DFT results

[r2SCAN+rVV10//rev-vdW-DF2] Ti(CH3)Cl2* → TiCl2* + CH3* on Al-terminated γ-TiAl(110) (remark: the same calculation in rev-vdW-DF2 missed its lab check; the energy of spin polarization is rev-vdW-DF2's; the saddle has no imaginary mode on a rigid slab; the saddle is mainly another motion than the bond's breaking; the slab's lower magnetic state isn't used): E_a from the adsorbed reactant = 0.72 eV
[RPBE//rev-vdW-DF2] reaction SiHN(CH3)2* → SiN(CH3)2* + H* on Si-terminated ZrSi2(021) (axes c < a < b): E_a from the adsorbed reactant = 0.24 eV
[RPBE//rev-vdW-DF2] loss of one F atom from adsorbed SiF3N(CH3)2 to the surface, forming SiF2N(CH3)2* and F*, on Si-terminated MoSi2(112) in the tetragonal phase (remark: the reactant is unbound in this method, so this means little): E_a from the adsorbed reactant = 0.73 eV
[RPBE//rev-vdW-DF2] CHNC(ads) → CH(ads) + CN(ads) on Ru(10-11): E_a from the adsorbed reactant = 0.30 eV
[rev-vdW-DF2] splitting of chemisorbed AlBrCl into adsorbed AlCl and a bromine adatom on Al-terminated Al3Ti(110) (remark: this method missed its lab check; the top lies below the separated reactants or products): E_a from the adsorbed reactant = 0.30 eV
[RPBE//rev-vdW-DF2] OSiO(a) → SiO(a) + O(a) on Al3Sc(111)-Al/Sc: E_a from the adsorbed reactant = 0.25 eV
[optB88-vdW//rev-vdW-DF2] *SiHN(CH3)2 → *SiN(CH3)2 + *H on C54-TiSi2(111) (Si-terminated) (remark: the same calculation in rev-vdW-DF2 missed its lab check): E_a from the adsorbed reactant = 0.59 eV
[RPBE//rev-vdW-DF2] CH3NC* dissociation to CH2NC* + H* at the (110) surface of tungsten: E_a from the adsorbed reactant = 0.99 eV